{"compound": "SnGe3S2Se2", "space_group": "R3m, rhombohedral", "system": "at p = 3 GPa", "method": "HSE06", "V/N [Å³/atom]": 21.6}
{"compound": "Al4InN3As2", "space_group": "R3m, rhombohedral", "method": "PBEsol", "V/N [Å³/atom]": 15.7}
{"compound": "NiV", "space_group": "P4/nmm, tetragonal", "method": "MS-PBEl", "V/N [Å³/atom]": 11.9}
{"compound": "La5P4As", "space_group": "Immm", "method": "HSE06", "V/N [Å³/atom]": 28.0}